Computed values

Compound; Space group; Functional; Average phonon frequency of the Mg atoms [cm⁻¹]; Average phonon frequency of the Te atoms [cm⁻¹]; Average phonon frequency of the Se atoms [cm⁻¹]
Mg₅TeSe₄; P3m1, trigonal; r2SCAN+rVV10; 245; 97; 131